{"formula": "gaseous InF3(SMe2)", "case": "name: (dimethyl sulfide)trifluoroindium", "xc": "r2SCAN-D4//ωB97X-D3(BJ)", "remark": "not checked against measurements", "vertical ionization energy [eV]": 10.44, "adiabatic ionization energy (the cation is in loosely held pieces) [eV]": 9.21, "vertical electron affinity [eV]": 0.28, "adiabatic electron affinity [eV]": 1.47, "anion vertical detachment energy [eV]": 2.75}
{"formula": "gaseous GeH2(iPr)", "case": "name: dihydrido(isopropyl)germanium", "xc": "CCSD(T)//ωB97X-D3(BJ)", "remark": "not checked against measurements", "vertical ionization energy [eV]": 7.93, "adiabatic ionization energy [eV]": 7.10, "vertical electron affinity [eV]": 0.92, "adiabatic electron affinity [eV]": 1.53, "anion vertical detachment energy [eV]": 2.04}
{"formula": "gaseous AlCl3(OH2)", "case": "name: aquatrichloroaluminium", "xc": "B2GP-PLYP-D3(BJ)//ωB97X-D3(BJ)", "remark": "not checked against measurements", "vertical ionization energy [eV]": 11.23, "adiabatic ionization energy [eV]": 10.37, "vertical electron affinity [eV]": 0.20, "adiabatic electron affinity (the anion is in loosely held pieces) [eV]": 0.92, "anion vertical detachment energy (the anion is in loosely held pieces) [eV]": 6.39}
{"formula": "gaseous Hmmp", "case": "name: 1-methoxy-2-methyl-2-propanol", "xc": "ωB97M-V//ωB97X-D3(BJ)", "vertical ionization energy [eV]": 10.00, "adiabatic ionization energy [eV]": 8.73}
{"formula": "gaseous Zn(tBu)", "case": "name: (tert-butyl)zinc", "xc": "r2SCAN-D4//ωB97X-D3(BJ)", "remark": "not checked against measurements", "vertical ionization energy [eV]": 6.80, "adiabatic ionization energy [eV]": 6.64, "vertical electron affinity [eV]": 0.70, "adiabatic electron affinity [eV]": 0.78, "anion vertical detachment energy [eV]": 0.85}
{"formula": "gaseous Mo(NtBu)Cl", "case": "name: (tert-butylimido)chloromolybdenum", "xc": "B2GP-PLYP-D3(BJ)//ωB97X-D3(BJ)", "remark": "not checked against measurements; spin-contaminated", "vertical ionization energy [eV]": 7.98, "adiabatic ionization energy [eV]": 7.32, "vertical electron affinity [eV]": 1.23, "adiabatic electron affinity [eV]": 1.34, "anion vertical detachment energy [eV]": 1.39}
{"formula": "gaseous BCl2(OH2)", "case": "name: aquadichloroboron", "xc": "PBE0-D3(BJ)//ωB97X-D3(BJ)", "remark": "not checked against measurements", "vertical ionization energy [eV]": 7.44, "adiabatic ionization energy [eV]": 5.76, "vertical electron affinity [eV]": 0.24, "adiabatic electron affinity (the anion is in loosely held pieces) [eV]": 1.43, "anion vertical detachment energy (the anion is in loosely held pieces) [eV]": 2.53}
{"formula": "gaseous TiFCl", "case": "name: chlorofluorotitanium", "xc": "CCSD(T)//ωB97X-D3(BJ)", "vertical ionization energy [eV]": 8.20}
{"formula": "gaseous PtCl", "case": "name: platinum monochloride", "xc": "B2GP-PLYP-D3(BJ)//ωB97X-D3(BJ)", "remark": "not checked against measurements", "vertical ionization energy [eV]": 9.65}
{"formula": "gaseous RhMe(CO)", "case": "name: carbonyl(methyl)rhodium", "xc": "r2SCAN-D4//ωB97X-D3(BJ)", "remark": "not checked against measurements", "vertical ionization energy [eV]": 7.91, "adiabatic ionization energy [eV]": 7.89, "vertical electron affinity [eV]": 0.49, "adiabatic electron affinity [eV]": 1.29, "anion vertical detachment energy [eV]": 2.04}
{"formula": "gaseous Te(NH2)2", "case": "name: diamidotellurium", "xc": "B2GP-PLYP-D3(BJ)//ωB97X-D3(BJ)", "remark": "not checked against measurements", "vertical ionization energy [eV]": 8.27, "adiabatic ionization energy [eV]": 7.71, "adiabatic electron affinity [eV]": 0.20, "anion vertical detachment energy [eV]": 1.42}
{"formula": "gaseous In(NH3)", "case": "name: ammineindium", "xc": "CCSD(T)//ωB97X-D3(BJ)", "remark": "not checked against measurements", "vertical ionization energy [eV]": 4.89, "adiabatic ionization energy [eV]": 4.91, "adiabatic electron affinity (the anion is in loosely held pieces) [eV]": 0.19, "anion vertical detachment energy (the anion is in loosely held pieces) [eV]": 0.46}
{"formula": "gaseous SiF2(NH2)", "case": "name: amidodifluorosilicon", "xc": "ωB97M-V//ωB97X-D3(BJ)", "remark": "not checked against measurements", "vertical ionization energy [eV]": 8.79, "adiabatic ionization energy [eV]": 7.43, "vertical electron affinity [eV]": 1.00, "adiabatic electron affinity [eV]": 1.82, "anion vertical detachment energy [eV]": 2.61}
{"formula": "gaseous Ru(MeCp)2", "case": "name: bis(methylcyclopentadienyl)ruthenium", "xc": "PBE0-D3(BJ)//ωB97X-D3(BJ)", "remark": "an electronic state is unsure", "vertical ionization energy [eV]": 7.01}
{"formula": "gaseous FeI2(CO)4", "case": "name: tetracarbonyldiiodoiron", "xc": "B2GP-PLYP-D3(BJ)//ωB97X-D3(BJ)", "remark": "not checked against measurements; spin-contaminated", "vertical ionization energy [eV]": 8.75}
{"formula": "gaseous (SiH2O)3", "case": "name: cyclotrisiloxane", "xc": "ωB97M-V//ωB97X-D3(BJ)", "vertical ionization energy [eV]": 10.79, "adiabatic ionization energy [eV]": 10.47}
{"formula": "gaseous InEt2Cl", "case": "name: chlorodiethylindium", "xc": "CCSD(T)//ωB97X-D3(BJ)", "remark": "not checked against measurements", "vertical ionization energy [eV]": 9.19, "adiabatic ionization energy [eV]": 8.41, "adiabatic electron affinity [eV]": 0.88, "anion vertical detachment energy [eV]": 1.75}
{"formula": "gaseous BrF4", "case": "name: bromine tetrafluoride", "xc": "PBE0-D3(BJ)//ωB97X-D3(BJ)", "remark": "not checked against measurements", "vertical ionization energy [eV]": 12.37, "adiabatic ionization energy [eV]": 10.92, "vertical electron affinity [eV]": 3.82, "adiabatic electron affinity [eV]": 5.16, "anion vertical detachment energy [eV]": 5.73}
{"formula": "gaseous SnH2(C2H4)", "case": "name: (ethylene)dihydridotin", "xc": "PBE0-D3(BJ)//ωB97X-D3(BJ)", "remark": "not checked against measurements", "vertical ionization energy [eV]": 8.10, "adiabatic ionization energy [eV]": 7.65, "adiabatic electron affinity (the anion is in loosely held pieces) [eV]": 0.74, "anion vertical detachment energy (the anion is in loosely held pieces) [eV]": 1.32}
{"formula": "gaseous ClF2", "case": "name: chlorine difluoride", "xc": "CCSD(T)//ωB97X-D3(BJ)", "remark": "not checked against measurements", "vertical ionization energy [eV]": 12.64, "adiabatic ionization energy [eV]": 10.72, "vertical electron affinity [eV]": 3.57, "adiabatic electron affinity [eV]": 4.75, "anion vertical detachment energy [eV]": 5.19}
{"formula": "gaseous SeS2", "case": "name: selenium disulfide", "xc": "B2GP-PLYP-D3(BJ)//ωB97X-D3(BJ)", "vertical ionization energy [eV]": 9.45, "adiabatic electron affinity [eV]": 2.81}
{"formula": "gaseous (SiMe2O)3", "case": "name: hexamethylcyclotrisiloxane", "xc": "r2SCAN-D4//ωB97X-D3(BJ)", "remark": "this method's mean absolute error is over its lab check's limit", "vertical ionization energy [eV]": 8.61}
{"formula": "gaseous iPrCp", "case": "name: isopropylcyclopentadienyl radical", "xc": "B2GP-PLYP-D3(BJ)//ωB97X-D3(BJ)", "remark": "not checked against measurements", "vertical ionization energy [eV]": 7.96, "adiabatic ionization energy (the cation is rearranged) [eV]": 7.01, "vertical electron affinity [eV]": 1.55, "anion vertical detachment energy [eV]": 1.97}
{"formula": "gaseous Rh(MeCp)(cod)", "case": "name: (1,5-cyclooctadiene)(methylcyclopentadienyl)rhodium", "xc": "ωB97M-V//ωB97X-D3(BJ)", "remark": "not checked against measurements", "vertical ionization energy [eV]": 6.95, "adiabatic ionization energy [eV]": 6.40}
{"formula": "gaseous GeS", "case": "name: germanium monosulfide", "xc": "ωB97M-V//ωB97X-D3(BJ)", "vertical ionization energy [eV]": 10.11}
{"formula": "gaseous VI4", "case": "name: vanadium tetraiodide", "xc": "PBE0-D3(BJ)//ωB97X-D3(BJ)", "remark": "not checked against measurements; the double hybrid and the other functionals disagree", "vertical ionization energy [eV]": 8.18, "adiabatic ionization energy [eV]": 8.22}
{"formula": "gaseous P(CF3)", "case": "name: (trifluoromethyl)phosphorus", "xc": "ωB97M-V//ωB97X-D3(BJ)", "remark": "not checked against measurements", "vertical ionization energy [eV]": 10.44, "adiabatic ionization energy (the cation is rearranged) [eV]": 7.97, "vertical electron affinity [eV]": 1.69, "adiabatic electron affinity [eV]": 1.88, "anion vertical detachment energy [eV]": 2.00}
{"formula": "gaseous SO", "case": "name: sulfur monoxide", "xc": "B2GP-PLYP-D3(BJ)//ωB97X-D3(BJ)", "remark": "not checked against measurements", "vertical ionization energy [eV]": 10.36, "adiabatic ionization energy [eV]": 10.32, "vertical electron affinity [eV]": 0.83, "anion vertical detachment energy [eV]": 1.13}
{"formula": "gaseous SiMe3(NCO)", "case": "name: (isocyanato)trimethylsilane", "xc": "ωB97M-V//ωB97X-D3(BJ)", "remark": "not checked against measurements", "vertical ionization energy [eV]": 10.31, "adiabatic ionization energy [eV]": 9.66}
{"formula": "gaseous SiH3(nPr)", "case": "name: propylsilane", "xc": "PBE0-D3(BJ)//ωB97X-D3(BJ)", "remark": "not checked against measurements", "vertical ionization energy [eV]": 10.45, "adiabatic ionization energy [eV]": 9.48}
{"formula": "gaseous Ir(OMe)", "case": "name: methoxoiridium", "xc": "B2GP-PLYP-D3(BJ)//ωB97X-D3(BJ)", "remark": "not checked against measurements; not a one-electron transition, so may not be a spectrum's first strong band", "vertical ionization energy [eV]": 8.30}
{"formula": "gaseous AuMe2(PMe3)", "case": "name: dimethyl(trimethylphosphine)gold", "xc": "ωB97M-V//ωB97X-D3(BJ)", "remark": "not checked against measurements", "vertical ionization energy [eV]": 6.27, "adiabatic ionization energy [eV]": 5.83, "vertical electron affinity [eV]": 0.46, "adiabatic electron affinity (the anion is in loosely held pieces) [eV]": 2.03, "anion vertical detachment energy (the anion is in loosely held pieces) [eV]": 3.70}